formula & system & method & remark & result \\
\hline
interstitial H near the interface of pseudomorphic Si$_{0.75}$Ge$_{0.25}$ on Si(001) & 4.1 Å deep in the Si from interface 1, bonds to 2 Si at charge +1 vs. 1 Si at charge -1 & r²SCAN & one site in one model; its depth differs with its charge; the same calculation in HSE06 missed its lab check & ε(+1/-1) − E$_{VBM}$, Si$_{0.75}$Ge$_{0.25}$ 0.31 eV \\
a Si vacancy near the interface of SiO2 on Si0.75Ge0.25(110) strained to Si & 4.5 Å into the Si0.75Ge0.25 from interface 2, at a site bonded to 1 Ge + 3 Si & HSE06 & one site in one model; a broken-symmetry spin state; this method missed its lab check & ε(0/-1) − E$_{VBM}$, Si$_{0.75}$Ge$_{0.25}$ 0.43 eV; depth of the (0/-1) level below the Si$_{0.75}$Ge$_{0.25}$ conduction band minimum 0.47 eV; (0/-1) charge transition level above the VBM of amorphous SiO$_2$ 4.29 eV; trap level (0/-1) below E$_C$ of a-SiO$_2$ 3.19 eV \\